{"compound": "Y2UPuP4", "space_group": "P2/m", "method": "r²SCAN", "magnitude of the U spin magnetic moment with spin-orbit coupling [Bohr magnetons]": 1.99, "magnitude of the Pu spin magnetic moment with spin-orbit coupling [Bohr magnetons]": 4.46}